{"compound": "ordered Zr0.25Ti0.75C", "space_group": "Cmmm, no. 65", "method": "BLYP", "average DOS within approximately ±0.2 eV of the Fermi level [states/eV per atom]": 0.154}
{"compound": "Pt2Mo-type VNi2", "space_group": "Immm", "system": "-0.8% biaxial strain in the (010) plane", "method": "PBEsol+DMFT", "largest long-lived d-shell local moment in the paramagnetic state [μB]": 0.214, "max. d-shell μ_inst [μB]": 1.897, "effective mass enhancement": 1.393}
{"compound": "TaMo5", "space_group": "P2/m", "system": "+1% uniaxial strain along [100]", "method": "DFT-PBEsol", "remark": "doubtful: it relaxed to a cell whose proportions differ from the given one's by over 8%", "theoretical band gap [eV]": 0.00}
{"compound": "LaPdGe2Si", "space_group": "I4mm", "system": "-2% biaxial strain in the (100) plane", "method": "DFT-PBEsol", "average DOS within approximately ±0.2 eV of the Fermi level [states/eV per atom]": 0.277, "average of the two in-plane principal stresses (tension taken as positive) [GPa]": -3.284}
{"compound": "InCu2", "space_group": "C2/c, no. 15", "system": "(010) biaxial strain, ε = +2.4%", "method": "CHGNet 0.3.0 (machine-learned potential)", "remark": "without LO-TO splitting", "ω_max(Γ) [1/cm]": 156}
{"compound": "Ag2Rh3Zn", "space_group": "P4/mmm", "method": "DFT-HSE06", "average DOS within approximately ±0.2 eV of the Fermi level [states/eV per atom]": 0.392, "spin polarization near E_F [%]": -32.29, "maximum local spin moment [μB]": 1.417}
{"compound": "InScB2Sb4", "space_group": "I-42m", "method": "rVV10", "average DOS within approximately ±0.2 eV of the Fermi level [states/eV per atom]": 0.155}
{"compound": "GaYN2", "space_group": "P-4m2, no. 115", "method": "DFT-HSE06", "theoretical band gap [eV]": 1.60}
{"compound": "ordered MgS0.8Te0.2", "space_group": "I-4m2, no. 119", "system": "(001) biaxial strain, ε = -1%", "method": "DFT (LDA)", "volume per atom [A^3/atom]": 24.2}
{"compound": "Co2Ca2BSi", "space_group": "Immm, no. 71", "system": "(100) biaxial strain, ε = -3%", "method": "DFT-PBEsol", "average DOS within approximately ±0.2 eV of the Fermi level [states/eV per atom]": 0.479, "average of the two in-plane principal stresses (tension taken as positive) [GPa]": -4.628}
{"compound": "IrTaZr2", "space_group": "P4_2/mmc, no. 131", "method": "PET-MAD-S 1.6 (machine-learned potential)", "Hill shear modulus [GPa]": 39.35, "Hill-averaged Young's modulus [GPa]": 108.0, "elastic stiffness coefficient c11 [GPa]": 242.2, "elastic stiffness coefficient c12 [GPa]": 85.22, "elastic stiffness coefficient c13 [GPa]": 86.29, "elastic stiffness coefficient c33 [GPa]": 269.8}
{"compound": "Rb5CsCl2Br4", "space_group": "C2/m, no. 12", "method": "vdW-DF2", "formation energy [eV atom⁻¹]": -2.13}
{"compound": "Li3PSe4", "space_group": "P-43m, no. 215", "method": "DFT-HSE06", "theoretical band gap [eV]": 3.16}
{"compound": "Na2MoBr6", "space_group": "R-3", "system": "-4.5% uniaxial strain along [11-20], other dimensions held", "method": "PBEsol+SOC", "total magnetic moment per atom [μ_B/atom]": 0.22}
{"compound": "La2YSnN", "space_group": "P4/mmm", "method": "AM05", "volume per atom [A^3/atom]": 24.3}
{"compound": "HfCd2O4", "space_group": "C2/m, no. 12", "system": "(001) biaxial strain, ε = +2.25%", "method": "DFT-HSE06", "remark": "without LO-TO splitting", "ω_max(Γ) [1/cm]": 694}
{"compound": "Ca2Ge", "space_group": "Fm-3m, no. 225", "system": "(001) biaxial strain, ε = -1.5%", "method": "DFT-HSE06", "theoretical E_g^dir [eV]": 0.967}
{"compound": "Zn4CdMgO6", "space_group": "P3m1, no. 156", "method": "PET-OMAD-S (machine-learned potential)", "minimum optical phonon frequency ω_min at the Γ point (imaginary modes negative) [1/cm]": 37.58, "Tr(κ_L)/3 at 300 K [W m-1 K-1]": 11.85, "lattice thermal conductivity κ_⊥ (normal to c) at 300 K [W m-1 K-1]": 15.11, "lattice thermal conductivity κ_L along c at 300 K [W m-1 K-1]": 5.327, "mean phonon thermal conductivity κ_ph at 300 K, excluding phonon-isotope scattering [W m-1 K-1]": 12.57}
{"compound": "GaZnHf2", "space_group": "P4/mmm, no. 123", "method": "DFT-PBEsol", "elastic stiffness coefficient c13 [GPa]": 100.2, "elastic stiffness coefficient c33 [GPa]": 162.1, "elastic stiffness coefficient c44 [GPa]": 89.53, "direction-averaged Drude plasma frequency [eV]": 4.527, "basal-plane Drude plasma energy ħω_p [eV]": 5.177, "ω_p ∥ c [eV]": 2.808}
{"compound": "CaGeN", "space_group": "P4/nmm, no. 129", "method": "DFT-r2SCAN", "formation energy [eV atom⁻¹]": -0.78}
{"compound": "Ga3B2As4Sb", "space_group": "R3m", "method": "DFT-r2SCAN", "formation energy [eV atom⁻¹]": -0.10}
{"compound": "CGe5Si2", "space_group": "Pmm2, no. 25", "method": "DFT-HSE06", "theoretical band gap [eV]": 0.00}
{"compound": "Mg3BN3", "space_group": "P4/mmm", "system": "+2% uniaxial strain along [001]", "method": "DFT-PBEsol", "remark": "without LO-TO splitting", "ω_max(Γ) [1/cm]": 1727}
{"compound": "CoMnLa2Si6", "space_group": "Amm2, no. 38", "system": "(001) biaxial strain, ε = -2.25%", "method": "DFT-r2SCAN", "volume per atom [A^3/atom]": 16.6}